Calculated properties

| Crystal | Case | Method | Remark | Result |
|---|---|---|---|---|
| amorphous Ga-Zn mixed oxide with a molar Ga-to-Zn ratio of 1:5 | H atom (neighbours Zn at 1.59 Å (which has 3 O), Zn at 1.72 Å (3 O); nearest O at 2.45 and 2.66 Å) at interstitial H (charge 0; as H on metal; nearest metals Zn at 1.6 Å, Zn at 1.7 Å, Zn at 2.6 Å, Zn at 2.7 Å and Ga at 3.3 Å) | HSE06 on r2SCAN geometries | a learned potential made the glass; the structure isn't a minimum in HSE06; this form is never the stable one in HSE06 | one-third of the trace of the ¹H hyperfine tensor 505 MHz; weakest principal hyperfine coupling to the hydrogen-1 nucleus 503 MHz; intermediate-magnitude principal value of the ¹H hyperfine tensor 505 MHz; ¹H hyperfine coupling tensor principal component (largest in magnitude) 508 MHz |
| a-InGaZnO4 | H atom (neighbours Zn at 1.68 Å (which has 3 O), In at 1.98 Å (6 O); nearest O at 2.41 and 2.74 Å) at an O vacancy holding one H (charge 0; as H on metal; the missing O was bonded to 2 In, 1 Ga and 1 Zn; nearest metals In at 1.9 Å, In at 2.1 Å, Zn at 2.2 Å, Ga at 3.3 Å and Ga at 3.4 Å) | DFT-r2SCAN | not checked against measurements; a learned potential made the glass; it may ionize in a larger cell; this form is never the stable one in HSE06 | one-third of the trace of the ¹H hyperfine tensor 15 MHz; weakest principal hyperfine coupling to the hydrogen-1 nucleus 14.4 MHz; intermediate-magnitude principal value of the ¹H hyperfine tensor 14.4 MHz; ¹H hyperfine coupling tensor principal component (largest in magnitude) 16.1 MHz |
| amorphous In-Zn mixed oxide with a molar In-to-Zn ratio of 1:5 | H atom (neighbours Zn at 1.71 Å (which has 3 O), Zn at 1.72 Å (4 O); nearest O at 2.35 and 2.70 Å) at an O vacancy holding two H (charge +1; as two H on metals; the missing O was bonded to 4 Zn; nearest metals Zn at 1.8 Å, Zn at 1.9 Å, Zn at 2.3 Å, Zn at 2.4 Å and Zn at 3.1 Å) | DFT-r2SCAN | a learned potential made the glass; the structure isn't a minimum in HSE06; this form is never the stable one in HSE06 | one-third of the trace of the ¹H hyperfine tensor 463 MHz; weakest principal hyperfine coupling to the hydrogen-1 nucleus 462 MHz; intermediate-magnitude principal value of the ¹H hyperfine tensor 462 MHz; ¹H hyperfine coupling tensor principal component (largest in magnitude) 466 MHz |
| amorphous Ga-Zn mixed oxide with a molar Ga-to-Zn ratio of 1:1 | H that isn't a hydroxyl's at an O vacancy holding one H (charge 0; with one electron trapped on metals) | LAK on r2SCAN geometries | not checked against measurements; a learned potential made the glass; such forms are almost never the stable ones; some sites may ionize in a larger cell | isotropic ¹H hyperfine coupling (mean over the 5 sites where it's bonded to 2 Zn) 28 MHz |
| amorphous 1:3:2 indium-gallium-zinc oxide | H atom (neighbours Ga at 1.62 Å (which has 3 O), Ga at 1.84 Å (3 O); nearest O at 2.83 and 2.90 Å) at an O vacancy holding one H (charge 0; as H on metal; the missing O was bonded to 2 Ga and 1 Zn; nearest metals Ga at 1.8 Å, Ga at 1.9 Å, Zn at 2.6 Å, Ga at 3.5 Å and Zn at 3.6 Å) | LAK on r2SCAN geometries | not checked against measurements; a learned potential made the glass; this form is never the stable one in HSE06 | one-third of the trace of the ¹H hyperfine tensor -0.6 MHz; weakest principal hyperfine coupling to the hydrogen-1 nucleus -12.3 MHz; intermediate-magnitude principal value of the ¹H hyperfine tensor -12.5 MHz; ¹H hyperfine coupling tensor principal component (largest in magnitude) 23.0 MHz |
| amorphous Ga-Zn oxide (Ga:Zn = 5:1) | H that isn't a hydroxyl's at an O vacancy holding one H (charge 0; with one electron trapped on metals) | HSE06 on r2SCAN geometries | not checked against measurements; a learned potential made the glass; such forms are almost never the stable ones; some sites may ionize in a larger cell; some sites aren't minima in HSE06 | ¹H hyperfine Fermi contact term (21-site average) 87 MHz; minimum isotropic ¹H HFCC across 21 sites -1 MHz; maximum ¹H Fermi contact term among 21 sites 258 MHz; spread (1 s.d.) of the isotropic hyperfine constant a_iso of ¹H among 21 sites 75 MHz; isotropic ¹H hyperfine coupling (mean over the 3 sites where it's bonded to 1 Ga) 36 MHz; isotropic ¹H hyperfine coupling (mean over the 13 sites where it's bonded to 2 Ga) 99 MHz |
| amorphous 1:3:6 indium-gallium-zinc oxide | H atom (neighbours Zn at 1.70 Å (which has 4 O), Zn at 1.70 Å (4 O); nearest O at 2.38 and 2.62 Å) at interstitial H (charge 0; as H on metal; nearest metals Zn at 1.7 Å, Zn at 1.7 Å, Zn at 2.6 Å, Zn at 3.3 Å and Ga at 3.4 Å) | HSE06 on r2SCAN geometries | a learned potential made the glass; the structure isn't a minimum in HSE06; this form is never the stable one in HSE06 | one-third of the trace of the ¹H hyperfine tensor 379 MHz; weakest principal hyperfine coupling to the hydrogen-1 nucleus 376 MHz; intermediate-magnitude principal value of the ¹H hyperfine tensor 379 MHz; ¹H hyperfine coupling tensor principal component (largest in magnitude) 381 MHz |
| a-Ga2O3 | H that isn't a hydroxyl's at an O vacancy holding one H (charge 0; with one electron trapped on metals) | DFT-r2SCAN | not checked against measurements; a learned potential made the glass; such forms are almost never the stable ones; some sites may ionize in a larger cell | ¹H hyperfine Fermi contact term (23-site average) 77 MHz; minimum isotropic ¹H HFCC across 23 sites -35 MHz; maximum ¹H Fermi contact term among 23 sites 319 MHz; spread (1 s.d.) of the isotropic hyperfine constant a_iso of ¹H among 23 sites 91 MHz; isotropic ¹H hyperfine coupling (mean over the 7 sites where it's bonded to 1 Ga) 119 MHz; isotropic ¹H hyperfine coupling (mean over the 13 sites where it's bonded to 2 Ga) 50 MHz |
| amorphous In-Ga-Zn oxide (In:Ga:Zn = 2:1:2) | H atom (neighbours Zn at 1.61 Å (which has 2 O), In at 1.83 Å (4 O); nearest O at 2.48 and 2.81 Å) at an O vacancy holding one H (charge 0; as H on metal; the missing O was bonded to 2 In and 1 Zn; nearest metals Zn at 1.8 Å, In at 2.1 Å, In at 2.4 Å, Zn at 2.9 Å and Ga at 3.6 Å) | DFT-r2SCAN | not checked against measurements; a learned potential made the glass; this form is never the stable one in HSE06 | one-third of the trace of the ¹H hyperfine tensor 70 MHz; weakest principal hyperfine coupling to the hydrogen-1 nucleus 67.6 MHz; intermediate-magnitude principal value of the ¹H hyperfine tensor 68.8 MHz; ¹H hyperfine coupling tensor principal component (largest in magnitude) 73.7 MHz |
| amorphous 3:1:1 indium-gallium-zinc oxide | H atom (neighbours Zn at 1.70 Å (which has 4 O), Zn at 2.04 Å (4 O); nearest O at 2.28 and 2.31 Å) with the most spin in its sphere at interstitial H (charge 0; as H on metal; nearest metals Zn at 1.7 Å, Zn at 2.0 Å, In at 2.9 Å, In at 3.0 Å and In at 3.2 Å) | HSE06 on r2SCAN geometries | a learned potential made the glass; the structure isn't a minimum in HSE06; this form is never the stable one in HSE06 | one-third of the trace of the ¹H hyperfine tensor 1004 MHz; weakest principal hyperfine coupling to the hydrogen-1 nucleus 999 MHz; intermediate-magnitude principal value of the ¹H hyperfine tensor 1005 MHz; ¹H hyperfine coupling tensor principal component (largest in magnitude) 1009 MHz |
| amorphous In-Ga oxide (In:Ga = 2:1) | H atom (neighbours Ga at 1.83 Å (which has 4 O), In at 2.03 Å (4 O), In at 2.43 Å (5 O); nearest O at 2.47 and 2.56 Å) at an O vacancy holding one H (charge 0; as H on metal; the missing O was bonded to 2 In and 1 Ga; nearest metals Ga at 1.9 Å, In at 2.2 Å, In at 2.3 Å, In at 3.4 Å and In at 3.5 Å) | DFT-r2SCAN | not checked against measurements; a learned potential made the glass; this form is never the stable one in HSE06 | one-third of the trace of the ¹H hyperfine tensor 25.4 MHz; weakest principal hyperfine coupling to the hydrogen-1 nucleus 22.8 MHz; intermediate-magnitude principal value of the ¹H hyperfine tensor 23.5 MHz; ¹H hyperfine coupling tensor principal component (largest in magnitude) 30.0 MHz |
| amorphous In-Ga mixed oxide with a molar In-to-Ga ratio of 1:5 | H atom (neighbours Ga at 1.57 Å (which has 3 O); nearest O at 2.66 and 2.73 Å) at an O vacancy holding one H (charge 0; as H on metal; the missing O was bonded to 1 In and 2 Ga; nearest metals Ga at 1.9 Å, In at 2.1 Å, Ga at 2.1 Å, Ga at 3.1 Å and Ga at 3.6 Å) | HSE06 on r2SCAN geometries | not checked against measurements; a learned potential made the glass; this form is never the stable one in HSE06 | one-third of the trace of the ¹H hyperfine tensor 61.4 MHz; weakest principal hyperfine coupling to the hydrogen-1 nucleus 55.0 MHz; intermediate-magnitude principal value of the ¹H hyperfine tensor 56.7 MHz; ¹H hyperfine coupling tensor principal component (largest in magnitude) 72.5 MHz |
| amorphous 1:4:1 indium-gallium-zinc oxide | H atom (neighbours Ga at 1.65 Å (which has 3 O), Ga at 1.88 Å (3 O); nearest O at 2.63 and 2.76 Å) at an O vacancy holding one H (charge 0; as H on metal; the missing O was bonded to 2 Ga and 1 Zn; nearest metals Ga at 1.7 Å, Ga at 2.0 Å, Zn at 2.2 Å, Ga at 3.3 Å and Ga at 3.3 Å) | HSE06 on r2SCAN geometries | not checked against measurements; a learned potential made the glass; it may ionize in a larger cell; this form is never the stable one in HSE06 | one-third of the trace of the ¹H hyperfine tensor 85 MHz; weakest principal hyperfine coupling to the hydrogen-1 nucleus 71.0 MHz; intermediate-magnitude principal value of the ¹H hyperfine tensor 73.0 MHz; ¹H hyperfine coupling tensor principal component (largest in magnitude) 110 MHz |
| amorphous 3:2:1 indium-gallium-zinc oxide | H atom (neighbours Ga at 1.64 Å (which has 3 O), Zn at 1.80 Å (4 O); nearest O at 2.60 and 2.60 Å) at an O vacancy holding one H (charge 0; as H on metal; the missing O was bonded to 1 In, 1 Ga and 1 Zn; nearest metals Zn at 1.9 Å, Ga at 1.9 Å, In at 2.2 Å, Ga at 3.3 Å and Ga at 3.8 Å) | HSE06 on r2SCAN geometries | not checked against measurements; a learned potential made the glass; this form is never the stable one in HSE06 | one-third of the trace of the ¹H hyperfine tensor 35 MHz; weakest principal hyperfine coupling to the hydrogen-1 nucleus 33.1 MHz; intermediate-magnitude principal value of the ¹H hyperfine tensor 33.2 MHz; ¹H hyperfine coupling tensor principal component (largest in magnitude) 38.9 MHz |
| amorphous 2:3:1 indium-gallium-zinc oxide | H atom (neighbours Zn at 1.75 Å (which has 4 O), Ga at 2.19 Å (4 O); nearest O at 2.02 and 2.40 Å) at interstitial H (charge 0; as H on metal; nearest metals Zn at 1.8 Å, Ga at 2.2 Å, In at 2.5 Å, Ga at 3.2 Å and Ga at 3.4 Å) | HSE06 on r2SCAN geometries | a learned potential made the glass; the structure isn't a minimum in HSE06; this form is never the stable one in HSE06 | one-third of the trace of the ¹H hyperfine tensor 787 MHz; weakest principal hyperfine coupling to the hydrogen-1 nucleus 785 MHz; intermediate-magnitude principal value of the ¹H hyperfine tensor 787 MHz; ¹H hyperfine coupling tensor principal component (largest in magnitude) 790 MHz |
| amorphous Ga-Zn mixed oxide with a molar Ga-to-Zn ratio of 2:1 | H atom (neighbours Ga at 1.65 Å (which has 4 O), Ga at 1.79 Å (4 O); nearest O at 2.47 and 2.49 Å) at an O vacancy holding one H (charge 0; as H on metal; the missing O was bonded to 3 Ga; nearest metals Ga at 1.7 Å, Ga at 1.7 Å, Ga at 2.0 Å, Ga at 3.3 Å and Zn at 3.4 Å) | DFT-r2SCAN | not checked against measurements; a learned potential made the glass; this form is never the stable one in HSE06 | one-third of the trace of the ¹H hyperfine tensor 134 MHz; weakest principal hyperfine coupling to the hydrogen-1 nucleus 125 MHz; intermediate-magnitude principal value of the ¹H hyperfine tensor 129 MHz; ¹H hyperfine coupling tensor principal component (largest in magnitude) 147 MHz |
| amorphous 2:1:3 indium-gallium-zinc oxide | H atom (neighbours Zn at 1.69 Å (which has 3 O), In at 2.10 Å (4 O); nearest O at 2.75 and 2.83 Å) at an O vacancy holding one H (charge 0; as H on metal; the missing O was bonded to 2 In, 1 Ga and 1 Zn; nearest metals Zn at 2.1 Å, In at 2.2 Å, In at 2.2 Å, Ga at 2.2 Å and Zn at 3.4 Å) | LAK on r2SCAN geometries | not checked against measurements; a learned potential made the glass; this form is never the stable one in HSE06 | one-third of the trace of the ¹H hyperfine tensor 122 MHz; weakest principal hyperfine coupling to the hydrogen-1 nucleus 117 MHz; intermediate-magnitude principal value of the ¹H hyperfine tensor 119 MHz; ¹H hyperfine coupling tensor principal component (largest in magnitude) 129 MHz |
| amorphous In-Zn mixed oxide with a molar In-to-Zn ratio of 1:2 | H that isn't a hydroxyl's at an O vacancy holding one H (charge 0; with one electron trapped on metals) | DFT-r2SCAN | not checked against measurements; a learned potential made the glass; such forms are almost never the stable ones; most sites may ionize in a larger cell | ¹H hyperfine Fermi contact term (5-site average) 15 MHz; minimum isotropic ¹H HFCC across 5 sites 9 MHz; maximum ¹H Fermi contact term among 5 sites 31 MHz; spread (1 s.d.) of the isotropic hyperfine constant a_iso of ¹H among 5 sites 9.00 MHz |
| amorphous 3:1:2 indium-gallium-zinc oxide | H atom (neighbours Zn at 1.73 Å (which has 4 O); nearest O at 2.24 and 2.44 Å) with the most spin in its sphere at interstitial H (charge 0; as H on metal; nearest metals Zn at 1.7 Å, In at 2.6 Å, In at 2.7 Å, Zn at 3.0 Å and Ga at 3.0 Å) | HSE06 on r2SCAN geometries | a learned potential made the glass; the structure isn't a minimum in HSE06; this form is never the stable one in HSE06 | one-third of the trace of the ¹H hyperfine tensor 1074 MHz; weakest principal hyperfine coupling to the hydrogen-1 nucleus 1070 MHz; intermediate-magnitude principal value of the ¹H hyperfine tensor 1074 MHz; ¹H hyperfine coupling tensor principal component (largest in magnitude) 1076 MHz |